We ran r²SCAN shifted to the HSE06 gap on alpha-SrCN2 (space group Pnma, No. 62) and found that its refractive index along the a axis at 589 nm is 1.77, its refractive index n along [010] at λ = 589 nm is 1.63 and its refractive index for 589 nm light polarised parallel to the c-axis is 2.05.
We ran r2SCAN on Y2BiO2 (space group I4/mmm) and found that its hyperbolic window width is 1.96 eV and its absorptive part ε2 of the interband dielectric function averaged from 800 to 2500 nm is 1.4.
We ran r2SCAN on Mn2Sn (space group P63/mmc) and found that its real relative permittivity (n² − k²) at 633 nm is -3.0 and its ε2 at 633 nm is 19.
When MgGaAlTe3Se (space group P1) is calculated with r²SCAN+rVV10, the Al–Se nearest-neighbor distance is 2.41 angstrom, the Ga–Se nearest-neighbor distance is 2.45 angstrom, the Mg–Se nearest-neighbor distance is 2.59 angstrom and the Al–Te nearest-neighbor distance is 2.62 angstrom.
We ran r²SCAN+rVV10 on GdPSeS3 (space group P21/m, No. 11) and found that its bulk-to-shear modulus ratio is 2.49, its compressional wave velocity is 3.13 km/s, its shear sound velocity is 1.60 km/s, its mean sound speed is 1.79 km/s, its θ_Debye is 185 K and its minimum phonon thermal conductivity is 0.42 W/mK.
When InGaSeS (space group P3m1) is calculated with r²SCAN+rVV10, the In 5s orbital occupancy per atom is 1.1, the centroid of the occupied In 5s PDOS (E_VBM = 0) is -5.64 eV, the In 5p orbital occupancy per atom is 1.7, the Ga 4s orbital occupancy per atom is 1.1, the centroid of the occupied Ga 4s PDOS (E_VBM = 0) is -6.83 eV and the Ga 4p orbital occupancy per atom is 1.7.
We ran r²SCAN shifted to the HSE06 gap+SOC on CsPb(BF4)Cl2 (space group P-4m2, No. 115) and found that its long-wavelength index of refraction is 1.73, its clamped-ion dielectric permittivity ε(∞) is 2.99, its real part of the complex refractive index at 589 nm is 1.79, its Δn(λ → ∞) is 0.183, its Δn at 589 nm is 0.235 and its Abbe number is 15.
We ran r2SCAN on La2MnZnC (space group P4/mmm) and found that its ρ × λ (worst axis) is 37.0 ×10⁻¹⁶ Ω m².